Simulation summary

Formula	Symmetry	System	Method	Remark	Result
nickel germanate (Ni2GeO4)	No. 227	Cr-for-Ge substitution (CrGe), 1 out of 4	hybrid DFT (HSE06)	-	calculated largest gap near E_F 2.747 eV; calculated HOMO-LUMO gap 2.747 eV; total magnetization of the cell 18 μB; largest on-site spin moment 1.828 μB
InAl5As6	No. 115	Se-for-As substitution (SeAs) (site 2 of 3), 1 out of 12	hybrid DFT (HSE06)	-	calculated largest gap near E_F 1.541 eV; calculated HOMO-LUMO gap 0.000 eV
Y5CS5	No. 12	-	DFT (r2SCAN)	-	length of lattice vector a 12.29 Å; lattice parameter b 5.449 Å; length of lattice vector c 7.668 Å; mass density 4.208 g/cc; mean nearest-neighbour (NN) spacing 2.634 Å; lattice angle β of the conventional cell 108.6 deg
Rb2PdF2Cl2	Cmmm	Br substituting for Cl, 1 in 8	r2SCAN+D3(BJ)-ATM	doubtful	calculated largest gap near E_F 2.184 eV